Calculated properties

[GGA-PBEsol] Ru₃Cu₂Al₅ (P4/mmm, no. 123): mean density of states in a window of roughly ±0.2 eV centred on E_F = 0.514 states/eV per atom, shear modulus (VRH average) = 94.70 GPa, isotropic Young's modulus in the Voigt–Reuss–Hill (VRH) scheme = 240.7 GPa, elastic stiffness coefficient c11 = 272.8 GPa, elastic stiffness coefficient c12 = 138.1 GPa, elastic stiffness coefficient c13 = 124.0 GPa
[r²SCAN+rVV10] Heusler MgNi₂In (Fm3̄m, no. 225): mean density of states in a window of roughly ±0.2 eV centred on E_F = 0.584 states/eV per atom, average Fermi velocity = 5.792 10⁵ m/s, intraband plasma frequency ω_p (isotropic average) = 6.662 eV, ⟨ρλ⟩ (orientational average) = 7.536 10⁻¹⁶ Ω m²
[WC] MgSc₃Ag₂ (P4/mmm, no. 123), at the lattice parameters of MgSc₃Pd₂: mean density of states in a window of roughly ±0.2 eV centred on E_F = 0.999 states/eV per atom
[DFT-LDA] AlZr₄InC₂ (P6̄m2, no. 187), at the lattice parameters of MgZr₄InC₂: mean density of states in a window of roughly ±0.2 eV centred on E_F = 0.311 states/eV per atom